First-principles data

Crystal; Space group; Theory; Energy of the lowest direct exciton by G0W0 and the Bethe-Salpeter equation [eV]; Calculated binding energy of the exciton that the optical gap counts [eV]
Mg2CdO3; P-3m1; G0W0 with the Bethe-Salpeter equation (from r²SCAN); 4.15; 0.35
Sc2Ti2O7; C2/m; G0W0 with the Bethe-Salpeter equation (from r²SCAN); 4.76; 1.32